Cd2ZnTe3 (space group Cm); mBJ; reciprocal of the direction-averaged inverse hole effective mass 0.322 m_e
defect chalcopyrite zinc thiogallate (space group I-4, no. 82), biaxially strained by -1% in the (001) plane; SCAN; reciprocal of the direction-averaged inverse hole effective mass 0.477 m_e
monoclinic Ge4S2SeTe (space group Pm, no. 6); rev-vdW-DF2; reciprocal of the direction-averaged inverse hole effective mass 0.647 m_e
AlGaPAs (space group Pmc21); PBEsol; reciprocal of the direction-averaged inverse hole effective mass 0.266 m_e
monoclinic Mg3GeO4 (space group Cm, no. 8); vdW-DF2; reciprocal of the direction-averaged inverse hole effective mass 2.086 m_e
cubic CdZnSc4O8 (space group F-43m, no. 216); r2SCAN; reciprocal of the direction-averaged inverse hole effective mass 0.992 m_e
ZnHfSi2O7 (space group C2); PBEsol (remark: doubtful); reciprocal of the direction-averaged inverse hole effective mass 2.830 m_e
rhombohedral Mg3Al2O6 (space group R3m, no. 160); PBEsol (remark: doubtful); reciprocal of the direction-averaged inverse hole effective mass 2.802 m_e
trigonal In4Se3S (space group P3m1, no. 156), ε_[1-100] = -1%, uniaxial; PBE+D3(BJ); reciprocal of the direction-averaged inverse hole effective mass 0.151 m_e; E_strain 0.614 meV/atom; stress along the uniaxial loading direction (positive for tension) -0.577 GPa
monoclinic GaLuO3 (space group Cm, no. 8); PBE+D3 (remark: doubtful: the cells may differ in a second way, such as a distortion that only some of them made, so their differences needn't come from the stated change); reciprocal of the direction-averaged inverse hole effective mass 3.098 m_e
orthorhombic Ga2B2N3As (space group Pmm2, no. 25), at 2 GPa; LDA; reciprocal of the direction-averaged inverse hole effective mass 0.928 m_e
tetragonal Ge2Si (space group I-4m2, no. 119); PBEsol; reciprocal of the direction-averaged inverse hole effective mass 0.108 m_e
Zn2SSe (space group P3m1), +2% biaxial strain in the (0001) plane; AM05; reciprocal of the direction-averaged inverse hole effective mass 0.360 m_e
monoclinic SiGe3O8 (space group C2, no. 5); GLLB-SC; reciprocal of the direction-averaged inverse hole effective mass 3.333 m_e
trigonal WSSe (space group P3m1, no. 156), biaxially strained by +2.4% in the (0001) plane; rev-vdW-DF2; reciprocal of the direction-averaged inverse hole effective mass 0.779 m_e; E_strain 17.11 meV/atom; average in-plane stress (tensile positive) 5.646 GPa
orthorhombic Sr3HfTi2O9 (space group Cmmm, no. 65), biaxially strained by +1% in the (001) plane; PBEsol; reciprocal of the direction-averaged inverse hole effective mass 1.282 m_e; E_strain 2.773 meV/atom; average in-plane stress (tensile positive) 3.766 GPa
hexagonal lanthana, ε_[0001] = +1%, uniaxial; PBE (remark: doubtful); reciprocal of the direction-averaged inverse hole effective mass 1.874 m_e
monoclinic Sn2Ge2SeTe3 (space group Cm, no. 8), ε_[001] = -2%, uniaxial; PBE (remark: doubtful: the gap is so narrow that the bands may be inverted); reciprocal of the direction-averaged inverse hole effective mass 0.251 m_e
CsCl-type cesium bromide (space group Pm-3m, no. 221), at 3 GPa; PBE+D3(BJ); reciprocal of the direction-averaged inverse hole effective mass 0.915 m_e
tetragonal Pb3STe2 (space group I4/mmm, no. 139), biaxially strained by +0.8% in the (001) plane; r2SCAN; reciprocal of the direction-averaged inverse hole effective mass 0.154 m_e; E_strain 1.482 meV/atom; average in-plane stress (tensile positive) 0.931 GPa
hexagonal K3Li3Bi2 (space group P-6m2, no. 187); r2SCAN; reciprocal of the direction-averaged inverse hole effective mass 0.319 m_e
HAlO2 (space group Pa-3), +2.4% uniaxial strain along [001]; SCAN; reciprocal of the direction-averaged inverse hole effective mass 1.122 m_e; E_strain 4.580 meV/atom; stress along the uniaxial loading direction (positive for tension) 9.683 GPa
AlIn3N4 (space group Cm), -2.25% biaxial strain in the (010) plane; r2SCAN; reciprocal of the direction-averaged inverse hole effective mass 1.461 m_e; E_strain 12.49 meV/atom; average in-plane stress (tensile positive) -6.022 GPa
monoclinic InGa3Se4 (space group Cm, no. 8), under biaxial strain of +1.6% in the (100) plane, other dimensions fixed; optB88-vdW; reciprocal of the direction-averaged inverse hole effective mass 0.146 m_e
rhombohedral Li8HfO6 (space group R-3, no. 148), ε_[0001] = +3%, uniaxial; PBE; reciprocal of the direction-averaged inverse hole effective mass 1.801 m_e; E_strain 3.532 meV/atom; stress along the uniaxial loading direction (positive for tension) 4.378 GPa
orthorhombic Zn3Pb5O8 (space group Imm2, no. 44); vdW-DF-C09 (remark: doubtful: it relaxed to a cell whose proportions differ from the given one's by over 8%); reciprocal of the direction-averaged inverse hole effective mass 1.140 m_e
monoclinic HfTiI8 (space group P2, no. 3), ε = +1% along [100], all other strain components zero; PBE; reciprocal of the direction-averaged inverse hole effective mass 0.669 m_e
SnSi7C8 (space group P3m1), +2.4% biaxial strain in the (0001) plane; PBEsol+D3(BJ); reciprocal of the direction-averaged inverse hole effective mass 0.604 m_e
hexagonal KAs4O6I (space group P6/mmm, no. 191), biaxially strained by +1.5% in the (0001) plane; PBEsol; reciprocal of the direction-averaged inverse hole effective mass 0.885 m_e; E_strain 4.608 meV/atom; average in-plane stress (tensile positive) 2.697 GPa
cubic calcium sulfate (space group F-43m, no. 216); PBEsol+D3(BJ) (remark: doubtful); reciprocal of the direction-averaged inverse hole effective mass 3.471 m_e
rhombohedral Zn3Sc2O6 (space group R3m, no. 160); PBEsol; reciprocal of the direction-averaged inverse hole effective mass 1.012 m_e
ScNbO4 (space group P-4m2); PBEsol; reciprocal of the direction-averaged inverse hole effective mass 1.398 m_e